Calculated properties

At the PET-OMat-S (machine-learned potential) level, RuSi$_2$Zr in P4/mmm, #123 shows a ΔE$_f$ of -0.39 eV atom⁻¹.